DFT (r2SCAN) run on InSn2ON3 [R-3m], (11-23) surface finished: surface energy = 1.73 J/m2
r2SCAN+rVV10 run on MgB2 (10-11) on top of MgTe (10-10) (remark: this method failed a lab check: work of separation) finished: work of separation = 0.887 J/m²
r2SCAN+rVV10 with HSE06 band edges run on CaI2 (0001) contacted by Sc5Si3 (0001) (remark: this method failed a lab check: a barrier's change between two metals on one substrate) finished: electron barrier = 0.538 eV, hole barrier = 3.74 eV
r2SCAN+rVV10 with HSE06 band edges run on NaF (100)/AuBr (001) finished: valence offset (film less substrate) = -2.85 eV, conduction offset (film less substrate) = 3.48 eV